DFT results

Compound & Case & Theory & Remark & Energy of solution per Ba ion, rock-salt BaO taken up, monoclinic HfO₂ given off [eV per Ba] \\
\hline
freestanding Hf₀.₅Zr₀.₅O₂ membrane with (001) faces and 6 cation layers, derived from the polar oIII polymorph (Pca2_1) & polar c axis, alternate Hf and Zr layers, 1 × 2 in-plane cell, OH⁻/H⁺ passivation (2 of each, OH⁻ on the positive face, H⁺ on the negative face), 1 Ba-for-Hf substitution and 1 O vacancy per 53 Å² cell, dopants in the middle of the film & r2SCAN+rVV10 & not checked against measurements; includes a rearrangement of a face & 0.550 \\